Calculated properties

Within r2SCAN, NaLiTi3(CN2)3N2 (Cm) is found to have a magnetization M of 0.12 μ_B/atom.
Within r2SCAN, Au2InSn2Si3 (C2/m) is found to have a magnetization M of 0.00 μ_B/atom.
InReS3 (R3) was studied in r2SCAN+rVV10, where its magnetization M equals 0.00 μ_B/atom.
CrSeAt (Pmmn) was studied in r2SCAN+rVV10 (remark: the magnetic order is undecided), where its magnetization M equals 1.00 μ_B/atom.
Within r2SCAN+U+rVV10, LaVF7 (P-1) (remark: the magnetic order is undecided) is found to have a magnetization M of 0.11 μ_B/atom.
Ag2ZnPtS4 (R-3m) was studied in r2SCAN+rVV10, where its magnetization M equals 0.00 μ_B/atom.
Within r2SCAN, AgAsSe2 (R-3m) is found to have a magnetization M of 0.00 μ_B/atom.
Sr7Al6ZrO18 (R-3) was studied in r2SCAN, where its magnetization M equals 0.00 μ_B/atom.
YAl3O6 (C2/c) was studied in r2SCAN, where its magnetization M equals 0.00 μ_B/atom.
ZnGaPO (P21) was studied in r2SCAN+rVV10, where its magnetization M equals 0.00 μ_B/atom.
Within r2SCAN+rVV10, Mn2CrSbS6 (C2/c) is found to have a magnetization M of 1.10 μ_B/atom.
Within r2SCAN+rVV10, Co2Zn3Sb4 (P2_1) is found to have a magnetization M of 0.00 μ_B/atom.
LiCo2Rh (P3m1) was studied in r2SCAN (remark: the magnetic order is undecided), where its magnetization M equals 1.03 μ_B/atom.
Within r2SCAN, GaHfN2 (Pm) is found to have a magnetization M of 0.00 μ_B/atom.
ScC3Bi4 (P3m1) was studied in r2SCAN+rVV10, where its magnetization M equals 0.00 μ_B/atom.
Within r2SCAN+U, Ni2O3 (R-3) is found to have a magnetization M of 0.40 μ_B/atom.
Within r2SCAN, Ca4HfAs4 (P-1) is found to have a magnetization M of 0.00 μ_B/atom.
Within r2SCAN, Ag2IrWO6 (P21/m) (remark: the magnetic order is undecided) is found to have a magnetization M of 0.10 μ_B/atom.
Within r2SCAN, MgCr6Sn (I4/mmm) is found to have a magnetization M of 0.05 μ_B/atom.
Nb7B2 (Pmma) was studied in r2SCAN, where its magnetization M equals 0.00 μ_B/atom.
Ti4O5 (I4/m) was studied in r2SCAN, where its magnetization M equals 0.00 μ_B/atom.
Within r2SCAN+U, CuMn(CO3)2 (P-1) is found to have a magnetization M of 0.40 μ_B/atom.
Within r2SCAN+rVV10, MnRh3Sb4 (P6_3/mmc) is found to have a magnetization M of 0.00 μ_B/atom.
Within r2SCAN, Fe3Rh5Si2 (R-3m) is found to have a magnetization M of 0.00 μ_B/atom.
Within r2SCAN, Zn2Ga3Ge5 (P2/c) is found to have a magnetization M of 0.00 μ_B/atom.
Co2GaB (P-3m1) was studied in r2SCAN, where its magnetization M equals 0.00 μ_B/atom.
Within PBEsol, Na2Cd2OTe2 (I4/mmm) is found to have a magnetization M of 0.00 μ_B/atom.
Mn13Pd7Ga (C2) was studied in r2SCAN (remark: the magnetic order is undecided), where its magnetization M equals 0.18 μ_B/atom.
Within r2SCAN+rVV10, ordered Hg0.5Zn0.5Se (R3m) is found to have a magnetization M of 0.00 μ_B/atom.
BaNi2Al (P6/mmm) was studied in r2SCAN, where its magnetization M equals 0.00 μ_B/atom.
Li6SeS3 (R-3) was studied in r2SCAN, where its magnetization M equals 0.00 μ_B/atom.
Within r2SCAN, In2Al (P2_1/m) is found to have a magnetization M of 0.00 μ_B/atom.